## CH3-functionalized a-SiO2 with 4.1 Si-CH3 sites per nm², C atom (in C7H6O; bonded to H, O and C, and to C of the surface) of reacted benzaldehyde (turned into C8H9O (with CH3 from the slab, on Si)), surface coverage 0.69 nm⁻²
r2SCAN on r2SCAN+rVV10 geometries results
remark: one small patch, and a learned potential made the glass; other products may be lower
net Bader charge of the carbon atom in the ground state: 0.54 e
Bader charge of C with the core hole (hole charge included): -0.57 e
change in adsorbate Bader electron population from the ground state to the core-hole state (overestimates electron transfer): 0.60

## clean surface of InGaZnO4 in the amorphous phase, C atom (bonded to 2 H and C, and to Ga of the surface) of intact adsorbed (3-dimethylaminopropyl)dimethylindium, surface coverage 0.86 nm⁻²
r2SCAN on r2SCAN+rVV10 geometries results
remark: one small patch, and a learned potential made the glass; partly dissociated, with a bond stretched by over 18%; at best metastable, as a reacted form is lower
net Bader charge of the carbon atom in the ground state: -0.31 e
Bader charge of C with the core hole (hole charge included): -1.16 e
change in adsorbate Bader electron population from the ground state to the core-hole state (overestimates electron transfer): 0.33

## LiNbO3-type LiTaO3, point defect Ru_{Li}
r2SCAN with HSE06 band edges results
remark: a further charge may be stable; the carriers may be the host's own; a charge may not be stable
highest stable charge state: 5 e

## a-HfO2 with a surface OH coverage of 6.7 per nm², methoxo(methyl)bis(methylcyclopentadienyl)hafnium adsorbed on a full inhibitor layer of acetic acid (bound by AcOH + OH* → C2H3O2* + H2O; 6.7 per nm²), less one molecule per cell,, 10 Pa gas pressure, 1.19 nm² cell
transition-state theory on ωB97M-V//r2SCAN+rVV10 results
remark: not checked against measurements; one patch of a glass that a learned potential made; with estimated vibrations
log10 θ_mol,eq (fractional, non-reactive) at 250 °C: -7.3

## the reaction PhEt* + O* → cyclo[C(CHCH3)CHCHCHCHCH]* + OH* on Ru(10-11), PhEt: ethylbenzene
rev-vdW-DF2 results
remark: this method missed its lab check
activation barrier from reactants adsorbed at infinite separation: 1.30 eV

## K (single atom) / free-standing 1L h-BN with tetravacancy (1 N + 3 adjacent atoms missing)
r2SCAN+rVV10 results
remark: not checked against measurements; leaving the opening costs more
permeation barrier across the sheet, referenced to the landing site: 0.42 eV

## a single Mo adatom on monolayer 1T-HfS2
transition-state theory on r2SCAN+rVV10 results
remark: this method missed its lab check on barriers; assumes that the spin changes freely along the path
surface-diffusion hop rate per path, lowest-barrier direction, 25 °C: 1.7e-11 s⁻¹
surface-diffusion hop rate per path, lowest-barrier direction, 100 °C: 9.5e-07 s⁻¹
surface-diffusion hop rate per path, lowest-barrier direction, 250 °C: 0.24 s⁻¹
surface-diffusion hop rate per path, lowest-barrier direction, 400 °C: 240 s⁻¹

## Ta(NMe2)5 adsorbed on bare Si(100), with buckled dimers (p(2×2)), coverage 0.85 per nm², reacted: split into TaC6H18N3 (on Si) and 2 × C2H6N (on Si), 2 Ta-N bonds opened
ωB97M-V//r2SCAN+rVV10 results
remark: the same calculation in r2SCAN+rVV10 missed its lab check; other products may be lower
reactive adsorption energy relative to the gas-phase molecule (negative = exothermic): -4.10 eV

## amorphous In-Ga-Zn-O (In:Ga:Zn = 1:1:2), Zn atom (bonded to 4 O; 3.81 Å from the defect) at an O vacancy holding two H (charge +2; as one H on metal and a hydroxyl; the missing O was bonded to 3 In and 1 Zn; nearest metals Zn at 1.9 Å, In at 2.0 Å, In at 2.3 Å, In at 2.9 Å and Zn at 3.7 Å)
DFT-r2SCAN results
remark: not checked against measurements; a learned potential made the glass; without the cell's charged background, about 0.2 eV higher per unit of positive charge; with the core hole its sign may differ
initial-state Zn 1s core-level binding energy shift relative to the Zn average in the defect-free film: 0.41 eV
initial-state Zn 1s core-level shift (CLS) from the same atom's binding energy in the pristine structure: 0.21 eV

## amorphous Si3N4 with 4.3 NH2 and 4.3 NH per nm², ethanethiol adsorbed, 1.16 nm² cell
HSE06-D3(BJ)//r2SCAN+rVV10 results
remark: not checked against measurements; one patch of a glass that a learned potential made; the slab has a lower form
molecular adsorption energy, E(surface + molecule) − E(surface) − E(molecule): -0.76 eV

## a free-standing (010) film of 6 cation layers cut from polar orthorhombic (Pca21) ZrO2, polar axis c, at +1.5% biaxial strain, bare
r2SCAN on r2SCAN+rVV10 geometries results
remark: not checked against measurements
energy of the equally strained parent crystal relative to the unstrained bulk monoclinic (P21/c) phase: 61.2 meV per cation

## bare CoSi2(111), ending in a Si-Co-Si trilayer, surface Co atom (bonded to 4 Si, and to N of the adsorbate; 0.7 Å above the adsorbate-free surface's top heavy atom) beside reacted N2O (split into N2 (on Co) and O (on Si)), coverage 0.91 per nm²
r2SCAN+rVV10 results
remark: other products may be lower
shortest Co-Si bond distance: 2.26 Å
d_max(Co–Si): 2.33 Å
surface–adsorbate Co–N bond length: 1.80 Å